Task: estimate the r2SCAN+rVV10 result for a surface Co atom (bonded to H and 9 Co; level with the adsorbate-free surface's top heavy atom; one of 2 alike) beside reacted SiHMe3 (split into C3H9Si (on Co) and H (on Co)) on clean Co(0001) (coverage = 1.19/nm2) (remark: other products may be lower).
Answer: Co–H bond length 1.73 Å, shortest Co-Co bond distance 2.40 Å and largest bond length d(Co–Co) 2.50 Å